Formula; Symmetry; Method; Remark; ΔEf [eV/atom]
CoTi2Se4; C2/m; optB88-vdW; doubtful: it includes the strain energy of another functional's geometry; -0.93
CaNa2Se2; P-3m1; RPA@r²SCAN; -; -1.65
Fe4Co2PdNi; Amm2; r²SCAN; doubtful: it relaxed to a cell whose proportions differ from the given one's by over 8%; -0.05
MgLa2ZrO6; R-3; MACE-MPA-0 (machine-learned potential); -; -3.42
Ti5Sb; Cmmm; optB88-vdW; doubtful: it includes the strain energy of another functional's geometry; -0.20
La2FeO4; Fmmm; SOGGA; doubtful: it includes the strain energy of another functional's geometry; -2.70
In2AlS4; I-4; r²SCAN+D3(BJ); doubtful: it includes the strain energy of another functional's geometry; -0.84
PdPtTi2; Pm; MACE-MPA-0 (machine-learned potential); doubtful; -0.75
SrTl2MoWO8; R3m; r²SCAN; -; -2.21
Mg2SnSi2O8; C2/m; GGA-PBEsol; -; -2.53
C30H20OTe; P-1; rVV10; -; -0.06
U2Fe3Al; P6_3/mmc; GGA-PBEsol; doubtful; -0.19
MgHgSn2Sb4; I-4; PET-OMAD-S (machine-learned potential); -; -0.02
Ir7Ag; Fmm2; r²SCAN; doubtful: it includes the strain energy of another functional's geometry; 0.24
TaMoNiGa5; Pmm2; mBEEF; doubtful: it includes the strain energy of another functional's geometry; -0.26
LiHfRhSn; F-43m; r²SCAN; -; -0.77